Relaxed structures from a DFT study of F on O's site in amorphous Ga-Zn oxide (Ga:Zn = 5:1)

They can include metastable forms and reference structures, such as a clean host or a free molecule. Learned potentials proposed many of the starting structures, and made any amorphous part.

A periodic cell (FGa60O101Zn12, charge +1), relaxed in r2SCAN:
174
Lattice="12.7802 0 0 0 12.7802 0 0 0 12.7802" pbc="T T T"
O 9.904 12.509 0.077
Ga 9.282 10.703 0.196
O 3.059 11.565 0.232
O 0.731 2.391 0.325
O 3.234 1.578 0.45
Zn 8.307 7.312 0.444
Ga 5.155 8.789 0.436
O 10.854 4.434 0.626
O 5.939 12.754 0.632
O 7.027 4.241 0.747
Ga 11.806 2.824 0.844
O 2.858 4.729 0.796
Ga 4.179 0.145 1.005
O 9.377 9.007 0.953
O 0.63 9.725 1.081
O 8.492 1.607 1.195
Ga 5.845 5.657 1.179
O 4.644 7.185 1.29
O 1.985 7.315 1.398
Zn 2.247 3.054 1.486
Ga 1.879 10.936 1.634
F 12.129 6.954 1.711
O 8.323 11.628 1.809
O 11.253 1.387 1.87
Ga 9.719 0.274 2.022
Ga 7.619 3.044 1.959
O 1.308 12.675 2.001
Ga 3.232 6.016 2.056
O 5.475 9.658 2.091
Ga 6.889 0.129 2.205
O 7.195 6.683 2.152
Ga 0.648 8.266 2.181
Ga 11.237 5.361 2.418
O 9.704 6.448 2.463
O 11.024 11.684 2.538
Ga 12.4 0.139 2.629
O 12.251 3.813 2.554
Ga 9.718 8.295 2.576
O 6.351 1.884 2.727
O 4.868 5.137 2.671
O 3.994 12.463 2.75
Zn 5.887 7.928 2.934
O 8.618 4.001 3.17
O 2.625 10.181 3.167
Ga 4.452 10.718 3.217
O 2.167 2.477 3.344
Zn 7.912 10.604 3.448
Ga 8.195 5.804 3.543
O 2.349 5.553 3.612
O 11.136 8.901 3.569
Zn 2.491 0.587 3.666
O 8.992 0.824 3.73
O 6.458 11.845 3.713
O 8.324 8.783 3.777
O 0.816 8.177 3.995
Ga 12.491 2.85 4.101
Ga 11.101 10.704 4.098
O 12.532 1.027 4.243
O 11.617 5.933 4.312
Ga 5.681 2.157 4.429
Zn 9.089 2.677 4.519
Ga 5.013 5.383 4.532
O 4.946 7.353 4.486
O 4.565 3.549 4.669
Ga 2.659 3.623 4.745
O 12.723 11.227 4.688
Ga 11.976 7.675 4.818
O 6.836 5.287 4.897
Zn 1.479 10.001 4.889
O 9.48 10.936 4.939
Ga 2.164 6.697 4.985
O 4.847 10.314 5.02
O 10.876 3.243 5.131
O 4.718 0.767 5.151
O 0.81 3.879 5.206
O 8.918 6.661 5.211
Ga 8.927 12.704 5.322
O 7.265 2.219 5.42
Ga 9.027 8.524 5.515
Ga 5.666 11.985 5.54
O 2.035 12.663 5.464
Ga 4.474 8.633 5.713
Ga 0.171 0.041 5.844
Ga 12.351 5.08 5.811
O 2.65 8.309 5.833
O 3.427 5.415 5.903
O 0.605 6.694 6.091
O 10.819 8.325 6.193
O 7.391 12.13 6.283
Ga 7.909 5.691 6.385
O 9.908 0.882 6.515
O 2.914 2.553 6.478
Ga 3.346 0.655 6.558
O 12.73 1.749 6.807
Ga 11.056 2.608 6.866
O 7.998 9.214 6.89
O 0.705 9.73 6.917
Ga 7.067 2.887 7.082
O 8.448 4.157 7.224
O 4.628 12.158 7.201
Ga 1.325 8.074 7.319
O 11.914 12.081 7.306
Ga 3.684 4.36 7.436
O 11.695 4.463 7.409
O 5.024 8.415 7.408
O 5.552 3.891 7.56
Ga 7.887 10.971 7.598
Ga 1.385 2.335 7.786
O 7.123 6.61 7.791
Ga 11.015 8.031 8.042
Ga 10.448 0.173 8.213
O 2.257 0.672 8.168
Ga 6.771 8.474 8.205
Ga 12.525 10.621 8.213
O 2.058 4.05 8.277
O 12.71 7.446 8.508
O 7.523 2.073 8.64
O 10.364 2.196 8.553
Ga 6.105 5.3 8.71
O 6.487 10.46 8.696
O 9.195 11.587 8.705
O 4.334 5.737 8.78
O 10.168 6.585 8.774
O 2.409 7.848 8.813
Ga 4.197 7.577 8.901
O 11.007 9.653 8.851
Ga 5.023 11.594 8.883
Ga 11.54 5.344 9.037
Zn 8.848 3.53 9.195
O 0.374 2.581 9.581
Ga 1.995 12.327 9.606
O 8.298 8.667 9.703
O 0.67 11.064 9.734
O 5.736 8.058 9.815
O 3.445 11.037 9.759
O 11.245 0.318 9.942
Ga 1.426 4.017 10.029
O 7.351 4.973 9.991
Zn 8.623 6.693 9.997
Ga 1.107 7.161 10.035
Ga 9.58 10.211 10.031
O 5.464 0.064 10.138
Ga 6.654 1.447 10.081
Ga 11.431 2.252 10.117
O 0.284 5.465 10.141
O 10.599 4.191 10.197
O 2.925 3.678 10.95
O 2.371 0.684 10.975
O 5.663 2.674 11.034
Ga 6.857 9.166 10.952
O 7.943 0.633 11.11
O 2.598 6.548 11.229
Zn 3.837 1.978 11.288
O 0.732 8.399 11.37
O 8.195 10.545 11.445
O 10.813 10.538 11.476
Ga 3.764 10.665 11.523
O 8.527 3.304 11.559
Ga 6.71 4.095 11.632
Zn 0.053 10.192 11.57
Ga 11.309 12.455 11.649
O 5.575 10.399 11.73
Zn 6.722 12.023 11.746
O 9.101 6.286 11.829
O 10.923 1.988 11.933
Ga 9.841 4.632 11.903
Ga 3.53 5.101 11.904
O 5.335 5.348 12.104
Ga 9.052 1.567 12.191
O 3.524 9.023 12.307
O 0.199 12.171 12.321
Ga 2.13 7.864 12.457
O 6.736 8.158 12.493
Ga 1.467 0.752 12.612

A periodic cell (FGa60O101Zn12, charge +1), relaxed in HSE06:
174
Lattice="12.7802 0 0 0 12.7802 0 0 0 12.7802" pbc="T T T"
O 9.905 12.498 0.083
Ga 9.281 10.703 0.195
O 3.058 11.552 0.227
O 0.723 2.384 0.333
O 3.224 1.56 0.443
Zn 8.308 7.33 0.44
Ga 5.149 8.777 0.43
O 10.869 4.44 0.619
O 5.926 12.746 0.637
O 6.997 4.215 0.748
Ga 11.801 2.827 0.849
O 2.861 4.725 0.804
Ga 4.167 0.131 1
O 9.378 9.015 0.967
O 0.645 9.712 1.09
O 8.503 1.616 1.192
Ga 5.84 5.644 1.177
O 4.643 7.172 1.281
O 1.988 7.315 1.395
Zn 2.25 3.044 1.485
Ga 1.874 10.938 1.631
F 12.141 6.956 1.734
O 8.319 11.638 1.815
O 11.246 1.389 1.865
Ga 9.71 0.279 2.023
Ga 7.605 3.029 1.958
O 1.294 12.666 1.998
Ga 3.228 6.014 2.058
O 7.195 6.675 2.145
O 5.444 9.638 2.087
Ga 6.867 0.102 2.212
Ga 0.67 8.268 2.197
Ga 11.246 5.371 2.422
O 9.709 6.447 2.477
O 11.022 11.697 2.543
Ga 12.392 0.151 2.627
O 12.227 3.811 2.565
Ga 9.727 8.293 2.584
O 6.36 1.86 2.739
O 4.866 5.146 2.673
O 3.991 12.45 2.742
Zn 5.851 7.9 2.918
O 8.584 3.999 3.17
O 2.615 10.192 3.168
Ga 4.444 10.709 3.216
O 2.197 2.472 3.342
Ga 8.187 5.801 3.538
Zn 7.941 10.615 3.468
O 2.364 5.573 3.622
O 11.136 8.907 3.579
Zn 2.484 0.578 3.657
O 8.993 0.828 3.737
O 6.446 11.819 3.711
O 8.352 8.787 3.79
O 0.815 8.193 4.008
Ga 12.461 2.859 4.115
Ga 11.097 10.71 4.093
O 12.541 1.041 4.236
O 11.63 5.935 4.325
Ga 5.681 2.147 4.434
Zn 9.075 2.68 4.514
Ga 5.004 5.375 4.529
O 4.932 7.345 4.488
O 4.569 3.541 4.662
O 12.706 11.242 4.696
Ga 2.664 3.593 4.755
Ga 11.983 7.677 4.817
O 6.824 5.303 4.897
Zn 1.466 10.019 4.886
O 9.484 10.958 4.934
Ga 2.183 6.685 5.01
O 4.836 10.31 5.019
O 10.86 3.231 5.141
O 4.724 0.757 5.153
O 0.81 3.88 5.193
O 8.909 6.647 5.211
Ga 8.93 12.714 5.329
O 7.254 2.225 5.434
Ga 9.034 8.498 5.521
Ga 5.663 11.974 5.537
O 2.029 12.664 5.462
Ga 4.477 8.631 5.709
Ga 0.169 0.051 5.838
Ga 12.379 5.093 5.82
O 2.662 8.293 5.848
O 3.431 5.394 5.906
O 0.622 6.696 6.1
O 10.822 8.306 6.196
O 7.392 12.117 6.271
Ga 7.892 5.69 6.381
O 9.904 0.881 6.528
O 2.916 2.539 6.471
Ga 3.344 0.643 6.551
O 12.736 1.757 6.803
Ga 11.064 2.611 6.872
O 8.013 9.207 6.889
O 0.72 9.742 6.91
Ga 7.063 2.889 7.092
O 8.427 4.168 7.234
O 4.627 12.155 7.199
Ga 1.344 8.094 7.321
O 11.921 12.097 7.309
Ga 3.696 4.363 7.443
O 11.7 4.47 7.403
O 5.04 8.41 7.397
O 5.551 3.89 7.575
Ga 7.893 10.965 7.586
Ga 1.395 2.322 7.784
O 7.127 6.611 7.793
Ga 11.037 8.036 8.044
Ga 10.448 0.172 8.214
O 2.26 0.667 8.164
Ga 6.779 8.477 8.202
Ga 12.527 10.628 8.197
O 2.084 4.02 8.282
O 12.736 7.488 8.506
O 7.517 2.08 8.648
O 10.37 2.203 8.552
Ga 6.114 5.304 8.712
O 6.489 10.459 8.673
O 9.195 11.582 8.696
O 4.346 5.746 8.769
O 10.198 6.597 8.789
O 2.426 7.855 8.816
O 11.01 9.664 8.835
Ga 4.211 7.582 8.884
Ga 5.029 11.591 8.876
Ga 11.536 5.329 9.039
Zn 8.842 3.53 9.2
O 0.367 2.59 9.576
Ga 2.004 12.328 9.603
O 8.301 8.676 9.707
O 0.678 11.07 9.711
O 5.741 8.071 9.803
O 3.455 11.048 9.765
O 11.231 0.323 9.945
Ga 1.425 4.019 10.018
O 7.346 4.977 9.999
Zn 8.643 6.703 10.005
Ga 1.114 7.171 10.03
Ga 9.578 10.215 10.023
O 5.487 0.052 10.125
Ga 6.656 1.445 10.086
Ga 11.43 2.249 10.116
O 0.294 5.473 10.105
O 10.599 4.19 10.202
O 2.364 0.689 10.967
O 5.661 2.67 11.029
O 2.909 3.693 10.961
Ga 6.857 9.168 10.951
O 7.941 0.646 11.123
O 2.576 6.547 11.244
Zn 3.824 1.997 11.294
O 0.733 8.405 11.363
O 8.195 10.544 11.45
Zn 0.04 10.196 11.522
O 10.806 10.543 11.46
Ga 3.77 10.655 11.523
O 8.527 3.317 11.569
Ga 6.701 4.09 11.631
O 5.575 10.394 11.721
Zn 6.721 12.024 11.746
Ga 11.299 12.458 11.65
O 9.11 6.289 11.835
O 10.916 1.989 11.93
Ga 9.845 4.636 11.907
Ga 3.517 5.111 11.914
O 5.324 5.338 12.107
Ga 9.051 1.581 12.195
O 3.526 9.014 12.296
O 0.195 12.177 12.301
Ga 2.117 7.875 12.46
O 6.731 8.161 12.487
Ga 1.456 0.756 12.597

A periodic cell (FGa60O101Zn12, charge -1), relaxed in r2SCAN:
174
Lattice="12.7802 0 0 0 12.7802 0 0 0 12.7802" pbc="T T T"
O 9.861 12.498 0.069
Ga 9.295 10.7 0.175
O 3.055 11.587 0.201
O 0.725 2.449 0.331
O 3.204 1.606 0.489
Ga 5.137 8.679 0.512
O 5.906 0.005 0.599
Zn 8.32 7.374 0.602
O 10.744 4.268 0.667
O 6.997 4.221 0.794
O 2.745 4.796 0.818
O 0.72 9.771 0.784
Ga 11.776 2.73 0.871
Ga 4.146 0.143 0.987
O 9.322 9.09 1.047
O 4.532 7.075 1.14
O 8.524 1.65 1.183
Ga 5.802 5.639 1.237
Zn 2.232 3.104 1.516
F 12.572 6.167 1.482
O 1.927 7.533 1.46
Ga 1.835 10.94 1.576
O 11.27 1.247 1.833
O 8.261 11.678 1.837
Ga 0.245 8.235 1.909
Ga 9.681 0.238 2.004
Ga 7.644 3.048 2.004
Ga 3.146 6.119 2.049
Ga 10.632 8.306 2.068
O 5.391 9.607 2.113
O 1.267 12.637 2.097
Ga 6.815 0.114 2.198
O 7.166 6.679 2.156
O 9.823 6.549 2.289
Ga 11.235 5.271 2.361
O 12.114 3.635 2.627
O 10.947 11.586 2.554
Ga 12.346 0.021 2.734
O 6.375 1.88 2.74
O 4.755 5.122 2.662
O 3.998 12.419 2.725
O 8.757 4.058 3.095
Zn 6.206 8.101 3.215
O 2.492 10.203 3.161
Ga 4.307 10.632 3.192
O 2.05 2.497 3.431
Ga 8.315 5.877 3.437
Zn 7.928 10.664 3.515
O 2.321 5.713 3.628
Zn 2.487 0.531 3.679
O 9.127 0.98 3.707
O 6.527 12.005 3.812
O 0.514 8.316 3.887
Zn 9.803 2.729 4.024
O 10.505 8.919 3.954
Ga 0.14 2.811 4.053
O 7.723 8.906 4.075
O 11.587 5.939 4.238
Ga 10.85 10.771 4.224
O 12.476 1.037 4.282
O 4.921 7.327 4.442
Ga 5.665 2.013 4.451
Ga 4.987 5.357 4.502
O 4.6 3.44 4.582
Ga 1.765 7.042 4.632
O 12.533 11.247 4.701
O 6.837 5.237 4.788
Ga 11.755 7.69 4.852
Zn 1.363 10.121 4.902
Ga 2.762 3.618 4.95
O 4.787 10.28 4.963
O 9.277 11.229 5.004
O 4.579 0.663 5.106
O 8.937 6.629 5.098
O 11.113 3.375 5.194
O 0.917 3.958 5.272
Ga 8.613 0.278 5.356
Ga 8.98 8.513 5.367
O 1.933 12.514 5.445
O 7.203 1.933 5.503
Ga 5.603 11.923 5.536
Ga 12.262 5.019 5.736
O 2.543 8.368 5.715
Ga 4.397 8.574 5.656
Ga 0.077 0.034 5.873
O 3.53 5.232 5.909
O 0.483 6.756 6.009
Ga 7.879 5.668 6.261
O 10.713 8.226 6.322
O 7.255 12.187 6.403
Ga 3.257 0.511 6.547
O 9.872 0.983 6.528
O 2.855 2.378 6.456
O 12.718 1.731 6.849
Ga 11.054 2.627 6.885
O 8.082 9.177 6.926
O 0.669 9.733 6.958
Ga 7.125 2.848 7.054
O 8.441 4.175 7.175
O 4.524 12.029 7.177
Ga 1.257 8.034 7.266
O 11.851 12.062 7.329
O 11.729 4.493 7.441
O 4.987 8.416 7.356
Ga 3.786 4.421 7.531
Ga 7.925 10.936 7.53
O 5.618 3.85 7.611
O 7.109 6.61 7.675
Ga 1.41 2.283 7.795
Ga 10.978 8.005 8.119
Ga 6.776 8.475 8.144
Ga 10.397 0.196 8.201
O 2.188 0.575 8.159
O 2.19 3.939 8.329
Ga 12.501 10.625 8.261
O 12.697 7.391 8.518
O 10.369 2.251 8.582
O 7.597 2.111 8.65
Ga 6.202 5.313 8.683
O 2.411 7.765 8.721
O 6.502 10.436 8.654
O 9.182 11.588 8.693
O 4.415 5.742 8.808
O 10.18 6.569 8.916
Ga 4.21 7.583 8.864
O 11.015 9.638 8.915
Ga 5.041 11.56 8.861
Ga 11.591 5.357 9.067
Zn 8.88 3.593 9.191
O 0.402 2.558 9.602
Ga 2.006 12.302 9.642
O 8.31 8.665 9.743
O 5.759 8.049 9.768
O 3.45 11.032 9.764
O 0.657 11.069 9.78
O 11.225 0.32 9.918
O 5.449 0.123 10.026
Ga 6.668 1.466 10.036
O 7.404 5.022 10.01
Ga 1.156 7.14 10.024
Ga 9.574 10.229 10.038
Ga 11.443 2.258 10.118
Ga 1.473 3.977 10.052
O 0.36 5.435 10.142
Zn 8.649 6.741 10.126
O 10.65 4.199 10.256
Ga 6.847 9.173 10.946
O 2.411 0.73 10.957
O 5.693 2.677 11.027
O 2.946 3.704 11.027
O 7.937 0.652 11.095
Zn 3.88 2.008 11.293
O 2.632 6.615 11.258
O 0.737 8.389 11.307
O 8.206 10.561 11.438
O 10.825 10.564 11.493
Ga 3.805 10.669 11.524
O 8.521 3.321 11.551
Zn 0.059 10.203 11.616
O 5.614 10.483 11.585
Ga 6.718 4.103 11.659
Zn 6.741 12.051 11.72
Ga 11.293 12.507 11.654
O 10.925 1.921 11.923
Ga 9.831 4.645 11.933
O 9.101 6.305 11.948
Ga 3.52 5.164 11.964
O 5.339 5.314 12.118
Ga 9.035 1.59 12.185
O 3.588 9.034 12.288
O 0.195 12.292 12.31
Ga 2.112 7.962 12.482
O 6.741 8.205 12.519
Ga 1.457 0.842 12.558

A periodic cell (FGa60O101Zn12, charge -1), relaxed in HSE06:
174
Lattice="12.7802 0 0 0 12.7802 0 0 0 12.7802" pbc="T T T"
Ga 9.415 10.626 0.07
O 9.847 12.441 0.075
O 3.054 11.589 0.182
O 0.693 2.442 0.364
O 3.178 1.616 0.455
Zn 8.311 7.383 0.607
Ga 5.136 8.643 0.554
O 5.878 12.775 0.593
O 10.773 4.273 0.651
O 6.939 4.152 0.82
O 2.754 4.796 0.82
O 0.749 9.799 0.825
Ga 11.735 2.702 0.867
Ga 4.117 0.16 0.953
O 9.365 9.085 1.029
O 4.517 7.037 1.122
O 8.576 1.676 1.176
Ga 5.791 5.603 1.252
Zn 2.238 3.1 1.494
F 12.616 6.089 1.539
O 1.923 7.53 1.45
Ga 1.894 10.944 1.618
O 11.26 1.198 1.797
Ga 0.268 8.263 1.916
O 8.217 11.739 1.927
Ga 9.649 0.219 2.008
Ga 7.644 3.006 2.029
Ga 3.135 6.114 2.055
Ga 10.645 8.286 2.082
O 5.375 9.568 2.136
O 1.243 12.622 2.099
Ga 6.73 0.049 2.221
O 7.159 6.655 2.15
O 9.82 6.547 2.287
Ga 11.224 5.276 2.371
O 10.932 11.571 2.554
Ga 12.327 0.001 2.736
O 11.905 3.552 2.717
O 4.74 5.123 2.675
O 3.947 12.467 2.686
O 6.407 1.811 2.787
O 8.753 4.05 3.079
Zn 6.218 8.091 3.24
O 2.576 10.25 3.196
Ga 4.429 10.718 3.236
O 2.021 2.514 3.418
Ga 8.303 5.846 3.431
O 2.332 5.739 3.642
Zn 7.914 10.682 3.566
Zn 2.448 0.531 3.664
O 9.18 1.028 3.717
O 6.28 11.806 3.725
Zn 10.004 2.76 3.851
O 0.527 8.341 3.891
O 10.515 8.918 3.96
Ga 0.162 2.811 4.059
O 7.749 8.899 4.071
O 11.592 5.95 4.237
Ga 10.84 10.771 4.219
O 12.464 1.047 4.274
Ga 5.651 1.995 4.477
Ga 4.982 5.344 4.507
O 4.949 7.306 4.471
O 4.584 3.417 4.553
Ga 1.746 7.054 4.637
O 12.517 11.264 4.696
O 6.828 5.208 4.789
Ga 11.774 7.695 4.856
Zn 1.394 10.18 4.89
Ga 2.761 3.608 4.965
O 4.738 10.259 5.038
O 9.28 11.277 4.993
O 4.575 0.638 5.117
O 8.917 6.604 5.085
O 11.099 3.413 5.249
O 0.917 3.98 5.255
Ga 8.655 0.347 5.359
Ga 8.984 8.475 5.364
O 1.913 12.514 5.441
O 7.176 1.914 5.535
Ga 5.564 11.892 5.586
Ga 12.243 5.014 5.739
O 2.551 8.326 5.741
Ga 4.393 8.547 5.67
Ga 0.061 0.045 5.868
O 3.546 5.197 5.913
O 0.466 6.772 6.01
Ga 7.864 5.653 6.253
O 10.706 8.193 6.317
O 7.262 12.169 6.315
O 2.825 2.352 6.434
Ga 3.238 0.501 6.545
O 9.88 0.998 6.564
O 12.711 1.739 6.851
Ga 11.051 2.642 6.904
O 8.09 9.173 6.906
O 0.694 9.755 6.942
Ga 7.12 2.846 7.07
O 8.415 4.182 7.196
O 4.514 12.052 7.209
Ga 1.279 8.056 7.263
O 11.856 12.07 7.328
O 5.003 8.389 7.36
O 11.751 4.512 7.463
Ga 7.926 10.939 7.471
O 5.619 3.851 7.624
Ga 3.802 4.438 7.55
O 7.119 6.61 7.67
Ga 1.409 2.275 7.793
Ga 11.004 8.003 8.11
Ga 6.785 8.482 8.134
Ga 10.402 0.189 8.202
O 2.174 0.573 8.156
Ga 12.513 10.629 8.244
O 2.221 3.91 8.331
O 12.73 7.456 8.523
O 10.363 2.28 8.595
O 6.5 10.45 8.587
O 7.588 2.111 8.663
Ga 6.221 5.316 8.68
O 2.432 7.779 8.726
O 9.17 11.585 8.654
O 4.435 5.748 8.812
O 10.221 6.587 8.947
Ga 4.226 7.586 8.866
O 11.009 9.651 8.87
Ga 5.046 11.561 8.883
Ga 11.597 5.349 9.089
Zn 8.867 3.594 9.2
O 0.394 2.586 9.603
Ga 2.01 12.302 9.638
O 8.304 8.665 9.721
O 5.771 8.062 9.763
O 3.448 11.041 9.776
O 0.661 11.076 9.761
O 11.208 0.332 9.912
O 5.424 0.154 10.007
Ga 6.656 1.467 10.041
Ga 1.478 3.998 10.035
O 7.406 5.025 10.015
Ga 1.17 7.179 10.025
Ga 9.563 10.223 9.978
Ga 11.441 2.268 10.114
O 0.384 5.466 10.119
Zn 8.662 6.745 10.124
O 10.667 4.205 10.283
O 2.382 0.747 10.943
Ga 6.847 9.171 10.943
O 5.689 2.683 11.025
O 2.935 3.732 11.031
O 7.929 0.666 11.106
Zn 3.86 2.028 11.261
O 2.643 6.63 11.263
O 0.774 8.422 11.321
O 8.23 10.542 11.412
O 10.838 10.556 11.444
O 5.637 10.521 11.483
Ga 3.831 10.67 11.528
O 8.52 3.346 11.562
Zn 0.095 10.238 11.622
Ga 6.71 4.096 11.67
Zn 6.781 12.044 11.748
Ga 11.27 12.533 11.652
O 10.905 1.897 11.913
Ga 9.837 4.661 11.939
Ga 3.526 5.181 11.971
O 9.1 6.313 11.953
O 5.347 5.311 12.126
Ga 9.017 1.618 12.184
O 3.625 9.043 12.306
O 0.177 12.305 12.281
Ga 1.433 0.854 12.541
Ga 2.143 7.973 12.485
O 6.738 8.239 12.532
